Computed values

r2SCAN+rVV10 run on a-SiO2 (4.1 OH/nm²), full inhibitor layer of hexanethiol (bound by HexSH + OH* → C6H13S* + H2O), A = 1.45 nm², θ = 3.4 molecules nm⁻² (remark: one patch of a glass that a learned potential made; the full layer is unfavourable at 200 °C and 100 Pa; the slab has a lower form; this layer may not form) finished: mean length of the S-Si bonds to the surface = 2.11 Å, mean Bader charge of a molecule's largest adsorbed fragment = -0.69 e, change in the cell's dipole moment from the uninhibited surface (positive if its positive end points outward) = 0.63 e Å
rev-vdW-DF2//r2SCAN+rVV10 run on Si(100) slab with F surface coverage of 8.5 atoms per square nanometre, built from the bare p(2×2) surface with buckled dimers, reaction 1/2 F2(g) → F(surface), 1.18 nm^2 surface supercell (remark: r2SCAN+rVV10 missed its lab check on metals; a rebuilt layer, which a real surface needn't reach) finished: mean reaction energy (from zero up to this coverage) = -4.48 eV, mean reaction energy (from 6.8 per nm² up to this coverage) = -4.00 eV
PBEsol ΔSCF on HSE06 geometries run on HfO2/SiO2 on Si(110), Hf atom (bonded to 6 O at 1.96 to 2.17 Å; 1.4 Å into the amorphous HfO2 from the SiO2/HfO2 interface nearest the channel's lower face) in a stack (remark: atoms' shifts narrowly missed their lab check; one small model of the interface; a final state kept from drawing electrons into an empty level; the frozen core made Hf's shifts 21% too large in test molecules) finished: core-level Hf 4f binding-energy shift (relative to the mean line inside the amorphous HfO2) = 0.07 eV, initial-state part of the Hf 4f shift (relative to the mean line inside the amorphous HfO2) = -0.05 eV, final-state (screening) part of the Hf 4f shift (relative to the mean line inside the amorphous HfO2) = 0.12 eV
HSE06 ΔSCF on r2SCAN+rVV10 geometries run on bare (001) surface of monoclinic HfO2, Br atom (bonded to Hf of the surface; accepting an H bond from O) of reacted HBr (split into Br (on Hf) and H (on O)), adsorption density 0.95 nm⁻² (remark: not checked against measurements; the surface is metastable, as it has a lower form; other products may be lower) finished: core-level Br 3d5/2 binding-energy shift (relative to Br bonded to H in gaseous HBr) = -2.63 eV
RPBE//r2SCAN+rVV10 run on initially bare MgO(100) surface at HBr coverage of 0.7 nm⁻², 1.41 nm^2 surface supercell finished: shift of the vacuum level from the unmodified surface (against the potential deep in the slab) = 0.98 eV
r2SCAN run on H at an O vacancy site in amorphous In Zn oxide with In and Zn in the atomic ratio 2:1, defect charge +1, H bridging two In at 1.88 and 2.00 Å, H to nearest O 2.78 Å (remark: a learned potential made the glass; this method's wavenumbers just missed their lab check) finished: highest harmonic wavenumber of H = 1402 cm-1, Bader charge of H = -0.43 e
r2SCAN+rVV10 run on free-standing α-Ga2O3 in the corundum structure (R-3c, (11-20) slab, thickness = 4 cation layers), clean slab, indexed to a 5.0 × 5.0 × 13.4 Å bulk cell (remark: not checked against measurements; it may have no barrier to the lower form; only metastable) finished: surface stress along the cell's 5.33 Å edge (positive if tensile) = 0.97 N/m, surface stress perpendicular to the cell's 5.33 Å edge (positive if tensile) = 3.37 N/m, magnitude of the shear surface stress along the cell's 5.33 Å edge = 1.28 N/m
r2SCAN+rVV10 run on pristine Mo(110), inhibitor layer of aniline (bound by aniline → C6H6N* + ½ H2), A = 1.54 nm², θ = 0.7 molecules nm⁻² finished: fraction of the surface covered by the molecules' van der Waals spheres = 0.25, diameter of the widest opening = 8.3 Å, mean height of the molecules' top atoms above the surface = 2.9 Å